Calculated properties

When an O atom (neighbours Ga at 1.88 Å (which has 4 O), Zn at 1.93 Å (4 O), Zn at 2.08 Å (4 O), Zn at 2.11 Å (4 O); 2.5 Å from the defect) at an O vacancy (charge +2; the missing O was bonded to 1 In, 1 Ga and 2 Zn; nearest metals Zn at 2.1 Å, In at 2.2 Å, Zn at 2.3 Å, Ga at 2.6 Å and Ga at 3.6 Å) in a-InGaZnO4 cooled at a rate of 3 × 10¹² K/s (broadening width 1 eV, energies corrected to reproduce the experimental peak in ZnO) is calculated with r2SCAN with half a core hole (remark: such values missed their lab check; a learned potential made the glass; includes a lasting rearrangement of the glass), the O K-edge XANES onset energy at σ = 0.25 Mb is 532.45 eV, the centre of gravity of the oxygen K-edge X-ray absorption spectrum over 528–548 eV is 539.18 eV, the 1st peak energy in O K-XANES (of 3 peaks) is 534.3 eV, the energy of the 2nd of 3 peaks in the O K-edge XANES is 536.9 eV and the oxygen K-edge NEXAFS peak position (3rd peak out of 3) is 543.8 eV.